Q: What does r2SCAN give for a V_N carrying 2 extra H atoms near the Si3N4 interface with the polar faces of Al0.25Ga0.75N (1.2 Å inside a-Si3N4, from interface 1, the metal face (0001) of Al0.25Ga0.75N against Si3N4) (remark: one site in one model; a metastable level in HSE06; the same calculation in HSE06 missed its lab check)?
A: The ε(0/-1) − E_VBM, Al0.25Ga0.75N is 2.43 eV.

Q: What does HSE06 give for interstitial O near SiO2-covered polar faces of Al0.25Ga0.75N (0.4 Å into the amorphous SiO2 from interface 2, the N face, (000-1), of Al0.25Ga0.75N against SiO2, bonded to 1 N + 1 Si at charge +1, bonded to 1 Al + 1 Ga + 1 Si at charge -2) (remark: one site in one model; includes a wider rearrangement of the stack; this method missed its lab check)?
A: The ε(+1/0) − E_VBM, Al0.25Ga0.75N is 0.79 eV, the Ec − E(+1/0), Al0.25Ga0.75N is 2.93 eV, the defect level (+1/0) above EV of a-SiO2 is 1.65 eV and the (+1/0) charge transition level below the CBM of amorphous SiO2 is 5.82 eV.